| compound | system | theory | highest occupied molecular orbital (HOMO) energy with respect to the vacuum on the atom's side of the sheet [eV] | lowest unoccupied molecular orbital (LUMO) energy with respect to the vacuum on the atom's side of the sheet [eV] |
|---|---|---|---|---|
| single Al atom on free-standing ML 1T-PtSe2 with a top-bottom Se vacancy pair at the shortest possible separation | where it lands, in a periodic sheet of 46 atoms | HSE06+rVV10 on r²SCAN+rVV10 geometries | -5.57 | -5.04 |
| one Y atom on free-standing monolayer 1H-WS2 with two neighbouring empty S columns | where it lands, in a periodic sheet of 77 atoms | HSE06+rVV10 on r²SCAN+rVV10 geometries | -4.90 | -4.11 |